First-principles data

According to r2SCAN+rVV10//rev-vdW-DF2, cyclo[CH<sub>2</sub>CH<sub>2</sub>CHCHCH<sub>2</sub>CHCHCH](ads) + O(ads) → cyclo[CCH<sub>2</sub>CH<sub>2</sub>CHCHCH<sub>2</sub>CHCH](ads) + OH(ads) on Rh(211) (remark: the same calculation in rev-vdW-DF2 missed its lab check; the slab's lower magnetic state isn't used) has a reaction barrier referenced to the separately adsorbed reactants of 1.18 eV.

At the RPBE//r2SCAN+rVV10 level, the reaction Mo(CO)4* → Mo(CO)4(g) at the added Mo atom (originally bonded to 4 Mo) on adatom on Mo(110) (1.75 nm² surface cell) (remark: not checked against measurements; a state may be metastable) shows a desorption energy of the etching product of 3.86 eV.

According to r2SCAN with an RPA correction, the I2-type BSF on (0001) in aluminum nitride (AlN) [#186] has a fault energy per unit area of 217 mJ/m².

At the DFT-r2SCAN level, a single interstitial Au atom in a-Ta<sub>4</sub>N<sub>5</sub> (largest-void insertion with ionic relaxation, mean of the per-site values) (remark: not checked against measurements; a learned potential made the glass; the glass settled further at some sites) shows a formation energy with μ_Au = E(bulk Au) of 1.01 eV.